- zinc telluride [Cmcm, #63]: HSE06 calculated band gap 0.00 eV [measured: ZnTe (cubic, F-43m): band gap 2.25 eV (300 K)]
- IrPtCo2Cu2 [P3m1], +0.5% uniaxial strain along [0001]: LDA net moment 0.60 μB per atom
- ordered Ge0.5Si2.5C [Pmm2, #25]: LDA density of states within about 0.2 eV of the Fermi level 0.086 states/eV per atom
- ordered In0.5Al0.5As [P3m1, #156]: r²SCAN elastic constant C33 139.5 GPa, elastic constant C44 28.65 GPa, Poisson's ratio (Hill average) 0.274, Vickers hardness (empirical estimate) 5.291 GPa, longitudinal speed of sound in a polycrystal 4.875 km/s, transverse speed of sound in a polycrystal 2.719 km/s